RPBE run on (120)-oriented monoclinic Ca₂Cu₄LaO₈ surface (space group #13), slab: large finished: adsorption energy of OOH by RPBE = 3.34 eV
RPBE run on Ni4In2RhRuO12 (space group R3), (0001) surface, slab: large finished: adsorption energy of OOH by RPBE = 4.04 eV
RPBE run on RuIrSb2Te2 (space group P21/c), (100) surface, slab: large finished: adsorption energy of OOH by RPBE = 3.71 eV, adsorption energy of OH less that of OOH by RPBE = -2.96 eV